Calculated properties

[PBEsol] Mg8S3O2SeTe2 in Pmm2: E_f = -1.4 eV/atom
[r2SCAN] Y2Si2O7 (YPS) in P21/m, #11, point defect S(O) (site 5 of 5), 1 in 28 (remark: doubtful: the cell isn't fully relaxed): ΔE_sub = 3.8 eV
[GAM] CsKO in C2/m (remark: doubtful: it includes the strain energy of another functional's geometry): E_f = -0.8 eV/atom
[r2SCAN] B2 ruthenium monoaluminide, point defect Co(Ru), 1 in 16: D(E) averaged from about 0.4 eV below to about 0.4 eV above EF = 0.732 states/eV per atom
[LDA] Mg2Au4CuSn in R-3m: D(E) averaged from about 0.4 eV below to about 0.4 eV above EF = 0.291 states/eV per atom
[r2SCAN] Zr2V3Al in R-3m, #166, point defect Sn(Al), 1 in 4: D(E) averaged from about 0.4 eV below to about 0.4 eV above EF = 1.459 states/eV per atom
[HSE06] MgPd2Ga in P4/mmm, Zn substituting for Ga, 1 in 8: ΔE_sub = 0.2 eV
[HISS] InAl2BP4 in R3m, #160, point defect O(i)^{0}, 32-atom cell: calculated largest gap near EF = 0.995 eV, calculated energy gap between occupied and unoccupied states = 0.995 eV
[r2SCAN+D3(BJ)] Sn2Se3Te in Pm, #6, 2D sheet, 2 layers (remark: doubtful: the gap is so narrow that the bands may be crossed or inverted): calculated direct band gap = 0.271 eV
[PBEsol] TaIrNiZn in I-4m2, (100) surface, 5.8 Å film: work function Φ = 4.7 eV
[r2SCAN] Ba2LuInSe5 in P21, #4: lattice constant a = 4.255 angstrom, cell length b = 13.41 angstrom, c-axis length = 9.704 angstrom
[HSE06] Zn5CdS5Se in P2, #3: bulk modulus = 70 GPa
[PBEsol] chalcopyrite cadmium germanium diphosphide, point defect Cl(P), 1 in 16: ΔE_sub = 0.2 eV
[PBEsol] MgHgZn2Te3Se in P1, #1: Hill shear modulus = 17.93 GPa, aggregate Young's modulus Y (VRH) = 47.67 GPa, highest Γ-point phonon frequency of the simulation cell = 271.4 cm-1, E_mix (ref. MgHgZn2Te4 and MgHgZn2Se4, both I-4) = 7.345 meV/atom, Poisson's ratio νH in the Hill approximation = 0.329, longitudinal wave velocity of the polycrystalline aggregate = 3.478 km/s
[MS0] Sn2Se3 (tin sesquiselenide) in P-3m1, #164: D(E) averaged from about 0.2 eV below to about 0.2 eV above EF = 0.343 states/eV per atom
[PBEsol] BaPt2Zn2 in I4/mmm, #139, point defect K(Ba), 1 in 5: ΔE_sub = 1.8 eV